First-principles data

Compound & Symmetry & Functional & Mean distance between the scandium site and the 6 closest atoms [Å] \\
\hline
Sc$_{2}$Sb$_{2}$SeTe$_{5}$ & Cm & PBEsol & 2.917 \\